| crystal | case | functional | remark | d(Ru–C) at the transition state for the bond being cleaved [Å] | transition-state imaginary-mode wavenumber with immobile slab atoms, sign dropped [cm^-1] | net charge on the adsorbate at the saddle point (Bader partitioning) [e] | ΔZPE‡ (forward) [eV] |
|---|---|---|---|---|---|---|---|
| the reaction Ru(tmm)(CO)3* → Ru(CO)3* + tmm* on Ru(0001) precovered with 5.0 O per nm² | 1.59 nm² cell, tmm: trimethylenemethane | rev-vdW-DF2 | DFT didn't follow the whole path | 2.17 | 187 | -0.98 | -0.05 |